DFT results

wurtzite gallium nitride (#186), nitrogen-site vacancy adjacent to germanium substituting for gallium, net spin 0 μB at charge +2 and 1 μB at charge +1, in a metastable form at charge +1 / r2SCAN (remark: the pair isn't bound at some charges; such values missed their lab check) / reorganisation energy λ for q = +2, starting at the q = +1 equilibrium geometry: 0.69 eV / S_HR in charge state +2, from the geometry of charge state +1: 31 / effective harmonic phonon energy of the q = +2 potential energy curve in the +2/+1 configuration coordinate diagram: 19 meV / reorganisation energy λ for q = +1, starting at the q = +2 equilibrium geometry: 0.73 eV / S_HR in charge state +1, from the geometry of charge state +2: 31 / effective harmonic phonon energy of the q = +1 potential energy curve in the +2/+1 configuration coordinate diagram: 20 meV
diamond cubic silicon (#227), silicon interstitial adjacent to a substitutional arsenic dopant, net spin 0 μB at charge +1 and 1 μB at charge 0 / r2SCAN (remark: it has rearranged away from the named sites; such values missed their lab check) / reorganisation energy λ for q = +1, starting at the q = 0 equilibrium geometry: 0.24 eV / reorganisation energy λ for q = 0, starting at the q = +1 equilibrium geometry: 0.28 eV
4H-SiC (P63mc), Sc on Si's site next to interstitial C, on the quasi-cubic site of Si, net spin 0 μB at charge -1 and 1 μB at charge -2 / HISS (remark: such values missed their lab check) / reorganisation energy λ for q = -1, starting at the q = -2 equilibrium geometry: 0.54 eV / S_HR in charge state -1, from the geometry of charge state -2: 8.8 / effective harmonic phonon energy of the q = -1 potential energy curve in the -1/-2 configuration coordinate diagram: 56 meV / reorganisation energy λ for q = -2, starting at the q = -1 equilibrium geometry: 0.51 eV / S_HR in charge state -2, from the geometry of charge state -1: 8.7 / effective harmonic phonon energy of the q = -2 potential energy curve in the -1/-2 configuration coordinate diagram: 53 meV
α-quartz SiO2 (P3221), vacancy of O next to interstitial H, net spin 0 μB at charge +3 and 1 μB at charge +2 / r2SCAN (remark: one charge is never the lowest (negative U); the pair isn't bound at some charges; an unsure charge correction; such values missed their lab check) / reorganisation energy λ for q = +3, starting at the q = +2 equilibrium geometry: 1.99 eV / S_HR in charge state +3, from the geometry of charge state +2: 62 / effective harmonic phonon energy of the q = +3 potential energy curve in the +3/+2 configuration coordinate diagram: 28 meV / effective harmonic phonon energy of the q = +2 potential energy curve in the +3/+2 configuration coordinate diagram: 35 meV
monoclinic zirconia, nickel substituting for zirconium, net spin 2 μB at charge 0 and 1 μB at charge -1 / HISS (remark: the same atoms are lower as another defect; a lower electronic state was found; such values missed their lab check) / reorganisation energy λ for q = 0, starting at the q = -1 equilibrium geometry: 1.51 eV / S_HR in charge state 0, from the geometry of charge state -1: 38 / effective harmonic phonon energy of the q = 0 potential energy curve in the 0/-1 configuration coordinate diagram: 36 meV / reorganisation energy λ for q = -1, starting at the q = 0 equilibrium geometry: 1.47 eV / S_HR in charge state -1, from the geometry of charge state 0: 34 / effective harmonic phonon energy of the q = -1 potential energy curve in the 0/-1 configuration coordinate diagram: 39 meV
zinc-blende Si0.5Ge0.5 (#216), germanium-site vacancy adjacent to phosphorus substituting for silicon, an ordered alloy, net spin 1 μB at charge 0 and 0 μB at charge -1 / DD-r2SCAN (remark: the same atoms are lower as another defect; a lower electronic state was found; such values missed their lab check) / reorganisation energy λ for q = 0, starting at the q = -1 equilibrium geometry: 0.21 eV / S_HR in charge state 0, from the geometry of charge state -1: 16 / effective harmonic phonon energy of the q = 0 potential energy curve in the 0/-1 configuration coordinate diagram: 13 meV / reorganisation energy λ for q = -1, starting at the q = 0 equilibrium geometry: 0.40 eV / S_HR in charge state -1, from the geometry of charge state 0: 24 / effective harmonic phonon energy of the q = -1 potential energy curve in the 0/-1 configuration coordinate diagram: 16 meV
beta-gallium oxide, gallium-site vacancy adjacent to magnesium substituting for gallium, on the Ga site with 4 O neighbours at a mean 1.84 Å and the Ga site with 6 O neighbours at a mean 2.00 Å, net spin 2 μB at charge -2 and 1 μB at charge -3, in a metastable form at charge -3 / HSE06 (remark: the pair isn't bound at some charges; its two charges lie on unlike sites; such values missed their lab check) / reorganisation energy λ for q = -2, starting at the q = -3 equilibrium geometry: 1.24 eV / S_HR in charge state -2, from the geometry of charge state -3: 30 / effective harmonic phonon energy of the q = -2 potential energy curve in the -2/-3 configuration coordinate diagram: 36 meV / reorganisation energy λ for q = -3, starting at the q = -2 equilibrium geometry: 1.31 eV / S_HR in charge state -3, from the geometry of charge state -2: 29 / effective harmonic phonon energy of the q = -3 potential energy curve in the -2/-3 configuration coordinate diagram: 40 meV
α-alumina (#167), oxygen-site vacancy adjacent to germanium substituting for aluminum, net spin 0 μB at charge +1 and 1 μB at charge 0 / DD-r2SCAN (remark: such values missed their lab check) / reorganisation energy λ for q = +1, starting at the q = 0 equilibrium geometry: 1.54 eV / S_HR in charge state +1, from the geometry of charge state 0: 25 / effective harmonic phonon energy of the q = +1 potential energy curve in the +1/0 configuration coordinate diagram: 53 meV / reorganisation energy λ for q = 0, starting at the q = +1 equilibrium geometry: 1.48 eV / S_HR in charge state 0, from the geometry of charge state +1: 27 / effective harmonic phonon energy of the q = 0 potential energy curve in the +1/0 configuration coordinate diagram: 47 meV
rutile (titanium dioxide), chromium substituting for titanium, net spin 1 μB at charge +1 and 2 μB at charge 0 / HSE06 (remark: depends on the cell's size; such values missed their lab check) / reorganisation energy λ for q = +1, starting at the q = 0 equilibrium geometry: 0.99 eV / S_HR in charge state +1, from the geometry of charge state 0: 32 / effective harmonic phonon energy of the q = +1 potential energy curve in the +1/0 configuration coordinate diagram: 25 meV / reorganisation energy λ for q = 0, starting at the q = +1 equilibrium geometry: 1.10 eV / S_HR in charge state 0, from the geometry of charge state +1: 39 / effective harmonic phonon energy of the q = 0 potential energy curve in the +1/0 configuration coordinate diagram: 23 meV
rutile GeO2 (P42/mnm), Tc on Ge's site, net spin 1 μB at charge +2 and 2 μB at charge +1 / DD-r2SCAN (remark: such values missed their lab check) / reorganisation energy λ for q = +2, starting at the q = +1 equilibrium geometry: 0.84 eV / S_HR in charge state +2, from the geometry of charge state +1: 12 / effective harmonic phonon energy of the q = +2 potential energy curve in the +2/+1 configuration coordinate diagram: 64 meV / reorganisation energy λ for q = +1, starting at the q = +2 equilibrium geometry: 0.83 eV / S_HR in charge state +1, from the geometry of charge state +2: 11 / effective harmonic phonon energy of the q = +1 potential energy curve in the +2/+1 configuration coordinate diagram: 65 meV
monoclinic InGaZnO4 (IGZO) (#10), interstitial fluorine adjacent to silicon substituting for gallium, with its cations ordered, net spin 1 μB at charge +1 and 0 μB at charge 0, in a metastable form at charge 0 / DD-r2SCAN (remark: the same atoms are lower as another defect; such values missed their lab check) / reorganisation energy λ for q = +1, starting at the q = 0 equilibrium geometry: 1.35 eV / reorganisation energy λ for q = 0, starting at the q = +1 equilibrium geometry: 2.02 eV
wurtzite AlN (P63mc), P on N's site, net spin 1 μB at charge +1 and 0 μB at charge 0 / DD-r2SCAN (remark: such values missed their lab check) / reorganisation energy λ for q = +1, starting at the q = 0 equilibrium geometry: 0.75 eV / S_HR in charge state +1, from the geometry of charge state 0: 15 / effective harmonic phonon energy of the q = +1 potential energy curve in the +1/0 configuration coordinate diagram: 42 meV / reorganisation energy λ for q = 0, starting at the q = +1 equilibrium geometry: 0.92 eV / S_HR in charge state 0, from the geometry of charge state +1: 15 / effective harmonic phonon energy of the q = 0 potential energy curve in the +1/0 configuration coordinate diagram: 54 meV
o-hafnium oxide (#29), aluminum substituting for hafnium, net spin 2 μB at charge +1 and 1 μB at charge 0 / DD-r2SCAN (remark: the same atoms are lower as another defect; from an extrapolated curve; such values missed their lab check) / reorganisation energy λ for q = +1, starting at the q = 0 equilibrium geometry: 1.23 eV / S_HR in charge state +1, from the geometry of charge state 0: 37
bixbyite In2O3 (Ia-3), Te on O's site, net spin 1 μB at charge +3 and 0 μB at charge +2, in a metastable form at charge +3 / r2SCAN (remark: it has rearranged away from the named sites; one charge is never the lowest (negative U); from an extrapolated curve; such values missed their lab check) / reorganisation energy λ for q = +3, starting at the q = +2 equilibrium geometry: 0.76 eV / S_HR in charge state +3, from the geometry of charge state +2: 43